AM05 gives orthorhombic Fe$_{2}$PdPtNi$_{4}$ (Pmm2) (superlattice with 1/1 periodicity) a net magnetic moment of 1.17 μB/atom. PBE+D2 gives a 2D form of boron nitride (bilayer, one layer rotated by 180°, N at the hollow site) an ionization energy of 5.87 eV. vdW-DF2 predicts that a sheet of InGaSSe has a calculated band gap of 1.83 eV. PBE+SOC predicts that hexagonal BaAs$_{2}$ (P6/mmm) has a calculated band gap of 0.00 eV. PBE+D3(BJ) gives a sheet of InGaSe2 (two layers, turned 180°, Se over Se) a calculated smallest direct gap of 1.276 eV. r2SCAN gives hexagonal Fe$_{2}$SbSe (P$\bar{6}$m2) a net magnetic moment of 1.08 μB/atom. HSE06 gives KLaRu2O6 (P4/mmm) (remark: doubtful) a net magnetic moment of 0.40 μB/atom. HSE06 predicts that monoclinic Mg$_{2}$CdZnSe$_{2}$S$_{2}$ (C2/m) (superlattice with 2/2 periodicity) has a calculated band gap of 1.49 eV. PBE predicts that CuPt-ordered Ga$_{2}$AsSb (R3m) has a formation energy of -0.22 eV/atom. PW91 predicts that wurtzite indium monoantimonide (P6$_{3}$mc) has a calculated band gap of 0.00 eV. In experiments on InSb (sphalerite, F-43m), the band gap is 0.17 eV (300 K, direct). SCAN gives a 2D form of InGaTe$_{2}$ (bilayer, parallel stacking, Te over Te) a calculated band gap of 1.22 eV. HSE06 gives a sheet of Ga2TeSe (two layers, turned 180°, Te over Ga) (remark: doubtful) an electron affinity of 4.21 eV. PBEsol gives MgZnSn2Se4 (Pm) (2 + 2 superlattice) a density of 5.019 g/cm³, a mean distance to the nearest neighbour of 2.574 Å, a lattice constant a of 4.059 Å, a lattice constant b of 4.214 Å, a lattice constant c of 24.88 Å and a β of the conventional cell of 90.88 °. AM05 gives orthorhombic ZrTaSi$_{2}$ (Pmn2$_{1}$) a density of states within about 0.4 eV of the Fermi level of 0.449 states/eV per atom. PET-OMat-S (machine-learned potential) gives Mn6InGaC2 (R-3m) (2 + 2 superlattice) a formation energy of -0.11 eV/atom. LDA gives tetragonal AlCdC$_{2}$Ni$_{6}$ (P4/mmm) (superlattice with 1/1 periodicity) a density of states within about 0.4 eV of the Fermi level of 0.531 states/eV per atom. PBE gives a sheet of ZrTe2 (two layers, parallel, Te over Zr) a density of states within about 0.2 eV of the Fermi level of 0.318 states/eV per atom. LDA gives orthorhombic ScVGaAs (Pmn2$_{1}$) (remark: doubtful: it includes the strain energy of another functional's geometry) a formation energy of -0.56 eV/atom. LDA gives a sheet of Cd2AsI (two layers, turned 180°, I over a hollow) (remark: doubtful) a work function of 4.56 eV. PBE gives cubic Ta$_{2}$WCo (Fm$\bar{3}$m) a density of states within about 0.4 eV of the Fermi level of 0.677 states/eV per atom, a spin polarisation near the Fermi level of 24.51 % and a largest spin moment on one atom of 1.055 μB. rev-vdW-DF2 gives a 2D form of NiSO (double layer, interlayer rotation 180°, O at the S top site) a lattice constant a of 3.114 Å, a mean distance to the nearest neighbour of 1.891 Å, a height between the outermost atoms of 6.445 Å and a spacing of the two layers' centres of 4.280 Å. r2SCAN predicts that monoclinic Ga$_{3}$PAsSb (Cm) has a calculated band gap of 0.88 eV. RPBE predicts that tetragonal Cu$_{2}$MnSnSe$_{2}$S$_{2}$ (P$\bar{4}$2$_{1}$m) (superlattice with 2/2 periodicity) has a net magnetic moment of 0.61 μB/atom. PET-OMat-S (machine-learned potential) gives orthorhombic La$_{2}$Pt$_{2}$SiGe (Imm2) (superlattice with 1/1 periodicity) a bulk modulus of 99 GPa.